DFT results

Q: What does LAK on r2SCAN geometries give for an O atom (bonded to 1 In and 2 Zn; 3.68 Å from the defect) at interstitial H (charge -1; as a hydroxyl; nearest metals Zn at 2.2 Å, Ga at 2.2 Å, Ga at 2.6 Å, Zn at 2.8 Å and In at 3.1 Å) in a-InGaZnO<sub>4</sub> (remark: such values missed their lab check; a learned potential made the glass; metals trap two of the electrons, and in HSE06 such forms are almost never as stable as charge +1; includes a lasting rearrangement of the glass)?
A: The ¹⁷O C_Q is 5.73 MHz.